DFT-r2SCAN predicts that the (100) Ag3CoCu2 surface (space group No. 12) (film 12.3 angstroms in thickness) has a maximum spin magnetic moment on a single atom of 1.926 Bohr magnetons.